DFT results

| Formula | Space group | Method | Mean distance from Co to its 8 nearest neighbours [Å] |
|---|---|---|---|
| LaCo2Pt2Si | Cmmm | DFT-PBEsol | 2.558 |